According to DFT (r2SCAN), PtCuAg2 in No. 99 has a permittivity at 633 nm (ε1) of -9.8 and a permittivity at 633 nm (ε2) of 17.
According to DFT (r2SCAN), Ca2HfTiAs4 in P2/m has a permittivity at 633 nm (ε1) of 2.4 and a permittivity at 633 nm (ε2) of 9.8.
At the DFT (r2SCAN) level, MoAlB MAB phase in No. 63 shows a permittivity at 633 nm (ε1) of 18 and a permittivity at 633 nm (ε2) of 12.
According to DFT (r2SCAN), SrPtCu in No. 74 has a permittivity at 633 nm (ε1) of -4.9 and a permittivity at 633 nm (ε2) of 19.
According to DFT (r2SCAN), CaAu2 in No. 191 has a permittivity at 633 nm (ε1) of -6.7 and a permittivity at 633 nm (ε2) of 11.
According to DFT (r2SCAN), ScAg2Sn in No. 59 has a permittivity at 633 nm (ε1) of -1.6 and a permittivity at 633 nm (ε2) of 20.
According to DFT (r2SCAN), HfTa2Mo3 in P4/mmm has a permittivity at 633 nm (ε1) of -3.7 and a permittivity at 633 nm (ε2) of 14.
According to r²SCAN+rVV10, NiPtTe4 in No. 10 has a permittivity at 633 nm (ε1) of -12 and a permittivity at 633 nm (ε2) of 27.
According to DFT (r2SCAN), HfZr3Se6 in C2/m has a permittivity at 633 nm (ε1) of 0.12 and a permittivity at 633 nm (ε2) of 4.8.
At the DFT (r2SCAN) level, Y2ScRh4Ge3 in No. 115 shows a permittivity at 633 nm (ε1) of 5.8 and a permittivity at 633 nm (ε2) of 17.
At the DFT (r2SCAN) level, Ba3Ru4Ga4 in No. 217 shows a permittivity at 633 nm (ε1) of -3.3 and a permittivity at 633 nm (ε2) of 12.
According to r²SCAN+rVV10, Sr3Pd4Bi4 in No. 71 has a permittivity at 633 nm (ε1) of -2.1 and a permittivity at 633 nm (ε2) of 9.2.
At the DFT (r2SCAN) level, Ca8Pd2Sb in No. 12 shows a permittivity at 633 nm (ε1) of -5.5 and a permittivity at 633 nm (ε2) of 8.6.
According to DFT (r2SCAN), Y2Ni3CuAs4 in No. 115 has a permittivity at 633 nm (ε1) of 3.0 and a permittivity at 633 nm (ε2) of 18.
At the DFT (r2SCAN) level, PuNi5 in No. 191 shows a permittivity at 633 nm (ε1) of -5.2 and a permittivity at 633 nm (ε2) of 28.
According to DFT (r2SCAN), Nb5VIr2 in No. 115 has a permittivity at 633 nm (ε1) of -3.0 and a permittivity at 633 nm (ε2) of 40.
According to DFT (r2SCAN), MgRhZn2 in No. 139 has a permittivity at 633 nm (ε1) of -5.2 and a permittivity at 633 nm (ε2) of 13.
According to DFT (r2SCAN), Pd6AuAl2 in No. 69 has a permittivity at 633 nm (ε1) of -7.7 and a permittivity at 633 nm (ε2) of 15.
At the DFT (r2SCAN) level, La8Zn2Ga in No. 12 shows a permittivity at 633 nm (ε1) of -12 and a permittivity at 633 nm (ε2) of 26.
According to DFT (r2SCAN), SrLaRu2Si2 in No. 99 has a permittivity at 633 nm (ε1) of 5.6 and a permittivity at 633 nm (ε2) of 15.
At the DFT (r2SCAN) level, Ag12TeO7 in R-3 shows a permittivity at 633 nm (ε1) of 4.9 and a permittivity at 633 nm (ε2) of 5.8.
At the DFT (r2SCAN) level, Mg2ZnGa in No. 123 shows a permittivity at 633 nm (ε1) of -25 and a permittivity at 633 nm (ε2) of 6.5.
According to DFT (r2SCAN), Mo2NiRh in No. 59 has a permittivity at 633 nm (ε1) of 3.7 and a permittivity at 633 nm (ε2) of 35.
According to DFT (r2SCAN), Mg3Rh2Zn4 in No. 12 has a permittivity at 633 nm (ε1) of -0.45 and a permittivity at 633 nm (ε2) of 17.